DFT results

r²SCAN predicts that a tetragonal MnMo₃(112) slab (#123) has a surface energy γ of 2.90 J m⁻².
r²SCAN+rVV10 gives the (010) surface of YCuAu2 (Pmmn) a surface energy γ of 1.33 J m⁻².
r²SCAN+rVV10 gives the (112) surface of Ti2MnNiSi2 (Pmn21) a surface energy γ of 2.41 J m⁻².
r²SCAN predicts that an orthorhombic Mn₅Nb₄Li₆H₃₀(101) slab (#44) has a surface energy γ of 0.71 J m⁻².
r²SCAN predicts that a triclinic La₃Li₁₂As₇(001) slab (#1) has a surface energy γ of 0.51 J m⁻².
r²SCAN predicts that a monoclinic Ti₃AlDyCa₃O₁₂(111) slab (#7) has a surface energy γ of 1.44 J m⁻².
r²SCAN predicts that a hexagonal Re₃La₂O₉(112̄3) slab (#176) (remark: perhaps lowered by a distortion) has a surface energy γ of 1.33 J m⁻².
r²SCAN+rVV10 predicts that a trigonal BiZnMg(011̄1) slab (#164) has a surface energy γ of 0.39 J m⁻².